Computed values

When the reaction O-[C3H9Si]* + Ru(EtCp)2 → O-Ru(EtCp)* + [C3H9Si]EtCp (Ru(EtCp)2 = bis(ethylcyclopentadienyl)ruthenium) at a full inhibitor layer of (dimethylamino)trimethylsilane (bound by SiMe3(NMe2) + H* → SiC3H9* + C2H7N; 3.0 per nm²) on hydroxylated m-ZrO2(-111) with 4.5 bridging OH/nm² (1.33 nm² cell, gas at 10 Pa) is calculated with transition-state theory on rev-vdW-DF2//r2SCAN+rVV10 (remark: not checked against measurements; from a constrained structure, not a true saddle; the final products' energy is unknown; with estimated vibrations), the log10 of the net rate per site in s⁻¹, ignoring competing reactions (150 °C) is -70.5, the log10 of the net rate per site in s⁻¹, ignoring competing reactions (250 °C) is -57.4 and the log10 of the net rate per site in s⁻¹, ignoring competing reactions (350 °C) is -48.5.

We ran HSE06 on r2SCAN+rVV10 geometries on wurtzite-type AlN with gadolinium substituted on 33.3% of the cation sites ((0001) film at 0% biaxial strain, one quasi-random Al32Gd16N48 cell, uniform polarization reversal through the layered hexagonal structure) (remark: 4f levels left out) and found that its computed band gap (at the transition state) is 2.64 eV.

When C-doped Ge (Fd-3m, 3.12 at.% substitutional C, 1.4×10²¹ cm⁻³) (periodic array of neutral dopants, at the undoped r2SCAN lattice, no spin-orbit coupling, conduction band edge taken at L) is calculated with LAK on r2SCAN geometries (remark: not checked against measurements), the computed band gap of the undoped host is 0.754 eV.

When Ti(OiPr)4 adsorbed on bare Ru(0001) (coverage 0.63 per nm², intact) is calculated with rev-vdW-DF2, the shortest bond from adsorbate O to surface Ru is 2.15 Å.

We ran LDA on wurtzite AlN ((0001) film at +1% biaxial strain, uniform polarization reversal through the layered hexagonal structure) (remark: not checked against measurements) and found that its switching barrier is 325.9 meV per formula unit.

When O-vacancy defect near the interface of an amorphous HfO2 film on amorphous InGaZn4O7 (1.0 Å into the amorphous HfO2 from interface 1) is calculated with TASK (remark: one site in one model; shallow levels aren't counted; the defect moves or rebonds away from this site; a lower structure may be missing), the stable charge across the gap of amorphous InGaZn4O7 is 2 e.

We ran DD-PBE0 on O-site N in amorphous In-Ga mixed oxide ([In]:[Ga] = 1:1) (at an O site originally bonded to Ga at 1.84 Å, Ga at 1.86 Å, In at 2.08 Å, Fermi level at the conduction band minimum, against ½N2 and ½O2) (remark: a learned potential made the glass; not checked against measurements, and a related check on crystals missed; a single hole may be bound too weakly; one site in one model) and found that its formation energy (charge 0) is 4.62 eV.

We ran transition-state theory on rev-vdW-DF2//r2SCAN+rVV10 on the reaction O-H* + MoCl5 → O-MoCl4* + HCl at a full inhibitor layer of butylphosphonic acid (bound by BuPO3H2 + OH* → PC4H10O3* + H2O; 5.6 per nm²), less one molecule per cell, on Cu2O(100) with 5.6 bridging OH/nm² (model of native copper oxide) (1.43 nm² cell, gas at 10 Pa) (remark: not checked against measurements; a higher saddle may lie on the way; a surface atom is drawn up, over an unknown barrier; an unconfirmed saddle; its electronic state is in doubt; the adsorbed precursor is ionized, so this holds only at about one per cell; the reference layer relaxed to a lower form; with estimated vibrations) and found that its Arrhenius activation energy of the reaction from the adsorbed state (400 °C) is 1.17 eV and its log10 of the rate constant of the reaction from the adsorbed state in s⁻¹ (400 °C) is 2.6.

When an unsupported ultrathin film of alpha-phase Al2O3 (corundum, R-3c) consisting of 12 cation layers parallel to (10-10) (indexed on a 4.8 × 4.8 × 13.0 Å cell, in-plane lattice relaxed, with areas as cut, bare) is calculated with r2SCAN+rVV10 (remark: not checked against measurements), the mean cation Bader charge in cation layer 1 (counted from the surface, mean of both faces) is 2.49 e, the mean cation Bader charge in cation layer 2 (counted from the surface, mean of both faces) is 2.51 e, the mean cation Bader charge in cation layer 3 (counted from the surface, mean of both faces) is 2.51 e, the mean cation Bader charge in cation layer 4 (counted from the surface, mean of both faces) is 2.52 e, the mean cation Bader charge in cation layer 5 (counted from the surface, mean of both faces) is 2.52 e and the mean cation Bader charge in cation layer 6 (counted from the surface, mean of both faces) is 2.52 e.

We ran r2SCAN ΔSCF on r2SCAN+rVV10 geometries on a surface Mo atom (bonded to 2 O and 10 Mo, and to Br of the adsorbate; 1.2 Å below the adsorbate-free surface's top heavy atom; one of 2 alike) beside intact adsorbed HfBr4 on p(2×1)-O/Mo(110) (0.5 ML, threefold hollow) (coverage 0.89 per nm²) (remark: its lab check passed, but had no case like this; partly dissociated, with a bond stretched by over 18%) and found that its core-level Mo 3d5/2 binding energy (from the Fermi level, calibrated to one measured line) is 228.27 eV, its core-level Mo 3d5/2 binding-energy shift (relative to the substrate's own line) is 0.38 eV, its initial-state part of the Mo 3d5/2 shift (relative to the substrate's own line) is 0.44 eV and its final-state (screening) part of the Mo 3d5/2 shift (relative to the substrate's own line) is -0.06 eV.

We ran scalar-relativistic CCSD(T) on an isolated pair of neutral Kr and Ag atoms (lowest electronic state found, relative to the separate atoms) (remark: not checked against measurements; less sure, as one determinant describes the pair poorly) and found that its interaction energy (0.6 Å apart) is 1392.2 eV.

When F on O's site in amorphous In-Ga oxide (In:Ga = 3:1) (at an O site originally bonded to Ga at 1.84 Å, Ga at 1.88 Å, In at 2.18 Å, Fermi level at the conduction band minimum, against ½F2 and ½O2) is calculated with HSE06 (remark: a learned potential made the glass; not checked against measurements; one site in one model), the formation energy (charge +1) is -0.48 eV.

We ran PBE0-D3(BJ) on r2SCAN+rVV10 geometries on one Xe atom in OSG (SiCOH) with one methyl group per three Si atoms (modeled as Si30C10O55H30) (remark: not checked against measurements; the glass is a bond-switching model) and found that its solution energy at the lowest site (from the free gas, negative if bound, median over 5 cells) is -0.31 eV.

When gaseous Ta(NtBu)(NMe2)3 (name: (tert-butylimido)tris(dimethylamido)tantalum) is calculated with r2SCAN-D4//ωB97X-D3(BJ) (remark: not checked against measurements; the ion is at best metastable), the adiabatic electron affinity is -0.34 eV and the anion vertical detachment energy is 0.63 eV.

When the Al(CH3)2BrCl* + TiBr3* ⟶ Ti(CH3)Br3* + Al(CH3)BrCl* step at the Al-terminated γ-TiAl (110) slab is calculated with harmonic transition-state theory on r2SCAN+rVV10//rev-vdW-DF2 (remark: the same calculation in rev-vdW-DF2 missed its lab check on barriers; only an estimate, as no saddle converged; the slab's lower magnetic state isn't used; further bonds break past the saddle), the log10 of the backward rate constant in s⁻¹ (300 °C, per site at unit coverages) is 0.1.

We ran r2SCAN on HSE06 geometries on the (As_Si + F_i) complex in Si (charge +1, spin 1/2, about Cs symmetry, nucleus: Si with 4 Si at 2.35 to 2.36 Å, 4.4 Å from the atom with the most spin) (remark: this charge is never the stable one; probably depends on the cell's size; the isotropic part lacks core polarization) and found that its isotropic ²⁹Si hyperfine coupling a is -24.0 MHz and its axial ²⁹Si hyperfine coupling b (A∥ = a + 2b) is -0.22 MHz.

When an O atom (neighbours In at 2.07 Å (which has 5 O), In at 2.18 Å (4 O), In at 2.25 Å (5 O), In at 2.44 Å (6 O); 3.7 Å from the defect) at interstitial H (charge -1; as H on metal; nearest metals In at 1.7 Å, Zn at 3.2 Å, Ga at 3.4 Å, Ga at 3.7 Å and Zn at 3.8 Å) in low-density amorphous InGaZnO4 (4.75 g/cm³) is calculated with r2SCAN ΔSCF (remark: not checked against measurements; a learned potential made the glass; usually not the lowest form at this charge; without the cell's charged background, about 0.2 eV higher per unit of positive charge), the core-level O 1s binding-energy shift (relative to its element's mean in the defect-free film) is -0.52 eV.

We ran LAK ΔSCF on r2SCAN geometries on a Ga atom (neighbours O at 1.83, 1.84, 1.85 and 1.86 Å; nearest metal Ga at 3.05 Å; 2.5 Å from the defect) at interstitial H (charge +1; as a hydroxyl; nearest metals Ga at 2.3 Å, Ga at 2.4 Å, Ga at 2.5 Å, Ga at 2.5 Å and Ga at 3.1 Å) in amorphous ternary oxide containing gallium and zinc in a mole ratio of 5 to 1 (remark: not checked against measurements; a learned potential made the glass; without the cell's charged background, about 0.2 eV higher per unit of positive charge) and found that its core-level Ga 2p binding-energy shift (relative to its element's mean in the defect-free film) is 0.37 eV.

When the first transition state in the aqueous cleavage of the In-O bond of In(OH)2(H2O)-OGa(OH)2(H2O) (a cluster model of an oxide of In, Ga, Zn or Sn, such as IGZO or ITO) by F⁻ (3 further explicit waters, etchant at 1 mol/L, a path on which the metal first binds the new group; at this point: In-F forms) is calculated with ωB97M-V/SMD//B3LYP-D4, the In-O Wiberg bond order (bond to the leaving group) is 0.35, the intrinsic atomic orbital charge on the central In is 1.58 e, the intrinsic atomic orbital charge on the leaving O is -0.88 e and the In-F Wiberg bond order (forming bond) is 0.07.

When Sn on S's site in 2H-WS2 in P63/mmc is calculated with r2SCAN+rVV10 (remark: the spin is unsure), the unpaired electrons (charge +1) is 1, the unpaired electrons (charge -1) is 1, the unpaired electrons (charge -2) is 0.0, the local moment on the Sn atom (charge +1, in its PAW sphere) is 0.11 μB and the local moment on the Sn atom (charge -1, in its PAW sphere) is 0.13 μB.

When gaseous WOCl4(NCMe) (name: (acetonitrile)tetrachlorooxotungsten) is calculated with PBE0-D3(BJ)//ωB97X-D3(BJ) (remark: not checked against measurements), the vertical ionization energy is 10.00 eV, the adiabatic ionization energy is 9.39 eV, the vertical electron affinity is 2.71 eV, the adiabatic electron affinity (the anion is in loosely held pieces) is 3.35 eV and the anion vertical detachment energy (the anion is in loosely held pieces) is 4.19 eV.

We ran harmonic transition-state theory on rev-vdW-DF2 on the reaction Cu(hfac)(vtms)* → Cu(CF3C(O)CC(CF3)O)(vtms)* + H* on Al-terminated θ-CuAl2(001) precovered with 5.5 CH3 per nm² (1.83 nm² cell, hfac: hexafluoroacetylacetonate, vtms: vinyltrimethylsilane, SiC5H12) (remark: this method missed its lab check on clean surfaces' barriers; the surface itself rearranges; the layer rearranges into a higher form than its reference, and a lower one may exist; may be too fast, as any rise to the separated fragments isn't counted) and found that its log10 of the reaction probability per collision from the gas (300 °C, if the layer doesn't block it) is -5.1.

We ran binary-encounter-Bethe (BEB) theory on Hartree-Fock orbitals with an ωB97M-V threshold on gaseous MoH2Cl (name: chlorodihydridomolybdenum) (remark: not checked against measurements; Hartree-Fock's electronic state may differ from DFT's) and found that its total electron-impact ionization cross section at 10 eV is 0.0769 Å², its total electron-impact ionization cross section at 12 eV is 0.295 Å², its total electron-impact ionization cross section at 15 eV is 1.56 Å², its total electron-impact ionization cross section at 20 eV is 3.92 Å², its total electron-impact ionization cross section at 30 eV is 6.71 Å² and its total electron-impact ionization cross section at 50 eV is 8.67 Å².

When an O atom (bonded to 2 In and 2 Ga; 3.95 Å from the defect) at interstitial H (charge +1; as a hydroxyl; nearest metals Ga at 2.5 Å, Zn at 2.6 Å, In at 2.7 Å, In at 2.9 Å and In at 3.1 Å) in amorphous In-Ga-Zn oxide (In:Ga:Zn = 3:1:1) is calculated with HSE06 on r2SCAN geometries (remark: such values missed their lab check; a learned potential made the glass), the quadrupole coupling C_Q of ¹⁷O is 4.28 MHz.